First-principles data

We ran r²SCAN+rVV10 on Ca₂ThI₆ (space group P2₁/m) and found that its cell volume per atom is 39.1 Å³ per atom.

When KMoReO₆ (space group P4/mmm) (spin-paired calculation) is calculated with r2SCAN, the cell volume per atom is 12.6 Å³ per atom.

When C₃S₂Cl₄ (space group Cmcm) is calculated with r²SCAN+rVV10, the cell volume per atom is 22.1 Å³ per atom.

We ran PBE on CaMn2TiO6 (space group R3) and found that its cell volume per atom is 11.1 Å³ per atom.

When Fe₄AlGe₃ (space group R3) is calculated with r2SCAN, the cell volume per atom is 12.9 Å³ per atom.

When L21 Ni₂CoGa is calculated with r2SCAN, the cell volume per atom is 11.5 Å³ per atom.

We ran r2SCAN on ZrFe₂Ir₅ (space group I4/mmm) and found that its cell volume per atom is 14.4 Å³ per atom.

When orthorhombic Ti₃Sn (spin-paired calculation) is calculated with PBE, the cell volume per atom is 18.1 Å³ per atom.